Computed values

amorphous HfO2 surface model (OH coverage = 6.7 nm⁻²), band of the O-H stretch of OH bonded to Hf and Mo (one mode per cell) at the reacting site after the step O-H* + MoO2Cl2 → O-MoO2Cl* + HCl, 1.2 nm² supercell
functional: r2SCAN+rVV10
remark: one small patch, and a learned potential made the glass; the product may have lower forms
mean internuclear distance r of the bonds taking part in the stretch: 0.967 Å
interatomic force constant along the bond axis, from the Cartesian Hessian: 47.3 eV/Å²